Computed values

* La<sub>2</sub>Y<sub>2</sub>PtCu<sub>3</sub> (space group Pmm2): r2SCAN meta-GGA volume 23.5 Å³/atom
* ZrNb<sub>2</sub>MoN<sub>4</sub> (space group P3m1): DFT (PBEsol) (remark: without LO-TO splitting) highest phonon wavenumber at q = 0 (without LO–TO splitting) 653 cm^-1
* tantalum molybdenum rhenium selenide TaMo2ReSe8 (space group Pmm2, no. 25): r2SCAN+D3(BJ) volume 20.5 Å³/atom
* PdPtGe (space group P3m1), (11-20) face, 8.1 Å thick: HSE06 hybrid DFT (remark: doubtful) average DOS within approximately ±0.2 eV of the Fermi level 0.332 states/eV per atom
* RuIr (space group I4<sub>1</sub>/amd), Pt atom occupying an Ir lattice site (Pt<sub>Ir</sub>), 1 out of 16: DFT (PBEsol) (remark: doubtful) substitution energy 0.07 eV
* Ag13In3 (space group Amm2), Si substituting for In (next to 11 Ag and 1 In), 1 in 6: PET-OMat-S (machine-learned potential) substitution energy 0.99 eV
* Bi3TeS3 (space group Cm): DFT-LDA average DOS within approximately ±0.4 eV of the Fermi level 0.313 states/eV per atom
* HfIrCuAl (space group F-43m): PET-OMAD-S (machine-learned potential) (remark: without LO-TO splitting) highest phonon wavenumber at q = 0 (without LO–TO splitting) 260 cm^-1
* Li<sub>2</sub>SeI<sub>6</sub> (space group R-3), ultrathin sheet, 2-layer slab: DFT-LDA electron affinity (EA) 4.76 eV
* TlFeF<sub>6</sub> (space group R-3): DFT-LDA theoretical energy separation between the highest filled and lowest empty states 0.658 eV
* ordered HfS<sub>0.25</sub>Se<sub>1.5</sub>Te<sub>0.25</sub> (space group P3m1), O atom occupying a Se lattice site (O<sub>Se</sub>) (site 6 of 6), 1 out of 24: r2SCAN+D3(BJ)-ATM (remark: doubtful) average DOS within approximately ±0.4 eV of the Fermi level 0.124 states/eV per atom
* Sc<sub>3</sub>GeS<sub>2</sub> (space group P-3m1), (11-20) face, 3.7 Å thick: DFT-LDA (remark: doubtful: it includes the strain energy of another functional's geometry) surface energy 1.34 J/m²
* InGeTe<sub>3</sub> (space group P-31m), ultrathin sheet, 4-layer slab: SG4 (remark: doubtful) directionally averaged hole effective mass (harmonic mean) 0.311 m_e
* K2PtH4 (space group P42/mnm), (100) surface, 11.1 Å film: r2SCAN meta-GGA surface energy 0.25 J/m²
* LiSr3TaO6 (space group R-3c), Cd substituting for Li, 1 in 4: r2SCAN meta-GGA unit-cell edge length a 9.809 Å, unit-cell edge length c 11.46 Å, average distance from the impurity site to the 6 nearest atoms 2.483 Å, volumetric strain based on volume per atom 2.485 %
* AuCNS (space group C2/c): OFR2 (remark: doubtful: it includes the strain energy of another functional's geometry) enthalpy of formation 0.27 eV/atom
* Ag2CdSiS3Se (space group Cm): r2SCAN+rVV10 enthalpy of formation -0.55 eV/atom
* Y<sub>4</sub>BiTe<sub>3</sub> (space group I4/mmm), (1 0 0) face, 15.3 Å thick: MACE-MPA-0 (machine-learned potential) surface energy 0.32 J/m²
* Cs<sub>2</sub>PdS<sub>2</sub> (space group Cmc2<sub>1</sub>), (1 0 0) face, 7.4 Å thick: r2SCAN+D3(BJ) electron affinity (EA) 1.64 eV
* Sc<sub>3</sub>Pd<sub>4</sub>Ag (space group R-3m), La atom occupying a Sc lattice site (La<sub>Sc</sub>) (8-fold site), 1 out of 12: MS1 average DOS within approximately ±0.4 eV of the Fermi level 0.547 states/eV per atom
* VSe2 (space group C2/m): r2SCAN+D3(BJ) enthalpy of formation -0.79 eV/atom
* PdAu<sub>3</sub>In<sub>2</sub> (space group C2/m), (0 0 1) face, 8.9 Å thick: r2SCAN meta-GGA (remark: doubtful: it includes the strain energy of another functional's geometry) surface energy 0.70 J/m²
* Cu (copper) (space group C2/m): r2SCAN meta-GGA unit-cell edge length a 4.368 Å, unit-cell edge length b 2.522 Å, unit-cell edge length c 6.394 Å
* Sr4Mn3ReSi4 (space group I-42m): N12 net magnetic moment μ 0.51 Bohr magnetons per atom
* CsKSiH<sub>6</sub> (space group F-43m), (1 1 0) face, 11.4 Å thick: PET-OMat-S (machine-learned potential) surface energy 0.12 J/m²
* CsSnF<sub>3</sub> (cesium trifluorostannate) (space group Pnma): r2SCAN meta-GGA unit-cell edge length a 6.826 Å, unit-cell edge length b 4.467 Å, unit-cell edge length c 14.68 Å
* W<sub>2</sub>Mo<sub>2</sub>Ru<sub>10</sub>AgIr (space group Imm2): HSE06 hybrid DFT theoretical VBM–CBM gap 0.00 eV
* Ti<sub>3</sub>TaGe<sub>2</sub>Si<sub>6</sub> (space group C222), neutral Ge monovacancy (V<sub>Ge</sub>), 24-atom simulation cell, with respect to the elemental phases: vdW-DF-cx (remark: doubtful: it includes the strain energy of another functional's geometry) defect formation enthalpy ΔH<sub>f</sub> 2.26 eV
* CrMo<sub>2</sub>CN<sub>2</sub> (space group P-6m2), (11-20) face, 4.2 Å thick: HSE06 hybrid DFT theoretical VBM–CBM gap 0.00 eV
* SrAl2P2 (space group P63/mmc), Ga substituting for Al, 1 in 12: HSE06 hybrid DFT (remark: doubtful: it includes the strain energy of another functional's geometry) substitution energy 0.17 eV
* ordered PtS<sub>0.4</sub>Se<sub>0.6</sub>Te (space group P3m1), P atom occupying a Te lattice site (P<sub>Te</sub>) (site 4 of 5), 1 out of 15: HSE06+D3(BJ) average DOS within approximately ±0.4 eV of the Fermi level 0.198 states/eV per atom
* Pb<sub>2</sub>CdO<sub>2</sub>I<sub>2</sub> (space group C2/m), ultrathin sheet, 2-layer slab: r2SCAN meta-GGA E<sub>vac</sub> − E<sub>VBM</sub> 5.79 eV